| Formula | Space group | Case | Method | ΔEf [eV] |
|---|---|---|---|---|
| MoAl5 | R-3c | neutral Mo-on-Al antisite (next to 10 Al and 2 Mo), 48-atom cell, Mo-rich | r2SCAN+rVV10 | 0.5 |